Simulation summary

InTeS (Cmcm) was studied in PBEsol, where its volume per atom equals 26 Å3/atom.

Within LDA, Ga4In2PAs5 (P3m1) is found to have a volume per atom of 24 Å3/atom.